rock-salt magnesium sulfide, -3% uniaxial strain along [110] by GW (G₀W₀@PBEsol) -> calculated band gap 4.02 eV
marcasite-type FeSe2 in Pnnm, -2.4% biaxial strain in the (100) plane by LDA (remark: doubtful: the gap is so narrow that the bands may be crossed or inverted) -> calculated band gap 0.13 eV; vs experiment: unstrained FeSe2 (Pnnm): band gap = 0.9 eV
ordered Ba0.5Sr0.5O in P4/mmm by LDA -> calculated band gap 1.90 eV
Si5 Sn1 in I-4m2, +1.5% biaxial strain in the (001) plane by LDA (remark: doubtful: the gap is so narrow that the bands may be crossed or inverted) -> calculated band gap 0.09 eV